First-principles data

Calculations on a single Ru adatom on Cu(100) with Au in a quarter of its top layer with PBEsol (remark: the same calculation in r2SCAN+rVV10 missed its lab check on metal adatoms; the adatom is metastable, as it's lower once it enters or rearranges the surface; the added element's arrangement is assumed) yield an atomic adsorption energy with respect to the isolated atom (negative means binding) of -4.322 eV.